{"formula": "Co₆PtMn", "sg": "No. 123", "xc": "SevenNet-0 (machine-learned potential)", "bulk modulus B [GPa]": 166}
{"formula": "CdZnS2", "sg": "Pm", "case": "+1.5% biaxial strain in the (001) plane", "xc": "PBE+D3(BJ)", "electron band mass [m0]": 0.15}
{"formula": "Sc₃AlN₄", "sg": "No. 47", "case": "-0.75% biaxial strain in the (100) plane", "xc": "DFT-PBEsol", "remark": "without LO-TO splitting", "ω_max(Γ) [1/cm]": 685}
{"formula": "ZnIn₂SiO₆", "sg": "No. 148", "case": "+3% biaxial strain in the (0001) plane", "xc": "DFT-PBEsol", "remark": "doubtful", "mh* (harmonic average over directions) [m0]": 1.394}